First-principles data

AlLiSi [Cmmm] / r²SCAN / formation energy from the elements 0.17 eV atom⁻¹
ordered KAs$_{0.5}$P$_{0.5}$ [P2$_{1}$2$_{1}$2$_{1}$] / HSE / formation energy from the elements -0.47 eV atom⁻¹
IrZnSbSeS [Pca2$_{1}$] / r²SCAN+rVV10 / formation energy from the elements -0.68 eV atom⁻¹
Sc4FeRu4Rh [P4/m] / r²SCAN / formation energy from the elements -0.54 eV atom⁻¹
Zn$_{2}$PtCa$_{2}$P$_{3}$ [P6$_{3}$/mmc] / r²SCAN / formation energy from the elements -0.99 eV atom⁻¹
Cs$_{3}$Ge [I$\bar{4}$3m] / r²SCAN / formation energy from the elements -0.05 eV atom⁻¹
In$_{4}$CdAg$_{3}$ [Amm2] / r²SCAN+rVV10 / formation energy from the elements 0.03 eV atom⁻¹
BaNb2O6 [Pbcn] / r²SCAN / formation energy from the elements -3.09 eV atom⁻¹
BaCo2(AsO4)2 [R-3] / r²SCAN+U / formation energy from the elements -1.86 eV atom⁻¹
VHg$_{2}$O$_{3}$ [P$\bar{1}$] / r²SCAN / formation energy from the elements -1.56 eV atom⁻¹
W$_{2}$HfO$_{8}$ [C2/m] / HSE / formation energy from the elements -2.47 eV atom⁻¹
Zn$_{2}$Ir [Cmmm] / r²SCAN+rVV10 / formation energy from the elements -0.22 eV atom⁻¹